Computed values

[r2SCAN+rVV10] clean Pt(111), reaction Ru(tmm)(CO)3 → Ru(tmm)(CO)2* + CO* (Ru(tmm)(CO)3 = tricarbonyl(trimethylenemethane)ruthenium) at a full inhibitor layer of ethanol (bound by EtOH → C2H5O* + ½ H2; 4.2 per nm²), supercell area of 1.67 nm² (remark: not checked against measurements; the reference layer relaxed to a lower form; the top may be a constrained point on the way into the layer): apparent barrier (transition state vs. separated reactants) = 1.18 eV, ΔE‡ shift of the TS level by the inhibitor (inhibited − uninhibited, best site on each) = 4.87 eV
[transition-state theory on ωB97M-V//r2SCAN+rVV10] a-WO3 with 4.1 OH/nm² (W native oxide model), MoOCl4 adsorbed, 1.46 nm² periodic slab, gas held at 10 Pa (remark: not checked against measurements; one patch of a glass that a learned potential made): common logarithm of the fraction of sites occupied by the intact molecule at equilibrium at 250 °C, disregarding reactions = -4.0
[r2SCAN] amorphous In-Zn-O with In:Zn = 1:5, O atom (bonded to 4 Zn; 3.88 Å from the defect) at interstitial H (charge -1; as a hydroxyl; nearest metals Zn at 2.3 Å, Zn at 2.3 Å, In at 2.5 Å, Zn at 2.6 Å and Zn at 2.6 Å) (remark: not checked against measurements; a learned potential made the glass; it may ionize in a larger cell; metals trap two of the electrons, and in HSE06 such forms are almost never as stable as charge +1; includes a lasting rearrangement of the glass; without the cell's charged background, about 0.2 eV higher per unit of positive charge; with the core hole its sign may differ): O 1s binding energy shift without final-state effects, relative to the O average in the defect-free film = -0.64 eV, initial-state O 1s core-level binding energy shift relative to the same atom in the defect-free structure = -0.11 eV
[r2SCAN+rVV10] cluster of 3 Ni atoms on Cu(111), lowest-energy structure found, unreacted with the surface (remark: this method missed its lab check): energy gain per atom on clustering of isolated adatoms (positive if clustering is favorable) = 0.51 eV, dissociation energy for loss of one atom as an isolated adatom = 1.08 eV, E_form per atom (vs. bulk metal) = 1.20 eV, mean adsorption energy per atom relative to free atoms (positive = exothermic) = 3.65 eV
[HISS] interstitial O2 molecule in a-InGaZnO of composition In:Ga:Zn = 2:3:1, next to a void, where at charge 0 it settles as molecular O2 in the triplet state, both O atoms lacking bonds to metal cations (remark: a learned potential made the glass; not checked against measurements, and a related check on crystals missed; one site in one model; includes a lasting rearrangement of the glass): defect correlation energy U_eff = 0.05 eV
[LDA] 180°-twisted (antiparallel) HfSe2 bilayer whose stacking slides from AbC AcB to AbC BaC, strain: -4% biaxial, stacking order: bottom → top, anions: uppercase (remark: the same calculation in r2SCAN+rVV10 missed its lab check; rough, as the gap is nearly or fully closed): FK-model width of a shear domain boundary = 3.96 nm
[harmonic transition-state theory on optB88-vdW//rev-vdW-DF2] loss of one H atom from adsorbed WHBr4 to the W(110) surface, leaving WBr4* and H* (remark: the same calculation in rev-vdW-DF2 missed its lab check on barriers; only an estimate, as no saddle converged; a reactant or product has no intact minimum): base-10 logarithm of the per-site reverse rate constant in s⁻¹ at 300 °C and unit coverages = 6.0
[HSE06//r2SCAN+rVV10] Si(100)-(2×1) passivated with one H per dimer atom, in which 5.1 H/nm² have been swapped for F, cell area 1.18 nm² (remark: r2SCAN+rVV10 missed its lab check on level shifts): E_vac(modified) − E_vac(unmodified), each relative to the potential deep in the slab = 1.28 eV